Crystal; Space group; Theory; Enthalpy of formation [eV atom⁻¹]
Ba1 C4 Mn3 O12; R32; r2SCAN+U; -1.99
Ir4 Mg1 Si6; I-42m; r²SCAN; -0.62
Fe1 Ge1 Pt2; Fmmm; r²SCAN; -0.28
Co1 N1 Sr2; P4/mmm; r2SCAN+rVV10; -0.44
N6 Sr7 Zr1; Pbcn; r²SCAN; -0.94
YPd6Al; P4/mmm; r²SCAN; -0.74
C3 Cl5 Gd6; C2/m; r²SCAN; -1.61
MnTh2Se5; C2/c; r2SCAN+rVV10; -1.77
Cu10 Sr1 Y1; Pmmm; r²SCAN; -0.12
Cl2 K5 Na1 O2; Amm2; r2SCAN+rVV10; -1.64
Mn1 S8 Zr4; F-43m; r²SCAN; -1.71
YAu2Al4; Pnma; r²SCAN; -0.63
Cl6 K1 Na1 Np1; P-31c; r2SCAN+U; -2.17
Rb3YPu2O9; P3m1; r²SCAN; -2.71
Ba12 In1 Si5; Immm; r²SCAN; -0.39
O9 Rh2 Sr3; R-3c; r²SCAN; -1.76
Ag2 Ba1 Ca1 In2; P-3m1; r²SCAN; -0.43
Eu1 F6 Ti1; Fm-3m; r²SCAN; -3.89
La5Cu4GaAl15; I4mm; r²SCAN; -0.51
Br8 Co2 Cs1 Mn1; R-3; r2SCAN+U+rVV10; -0.94
K4 O5 Pu1; P-1; r²SCAN; -2.20
Ba8Au3Si43; R32; r²SCAN; -0.24
P2 Rh5 Y1; Immm; r²SCAN; -0.91
Sb2 Sc6 Se3 Sn1; C2/m; r²SCAN; -1.38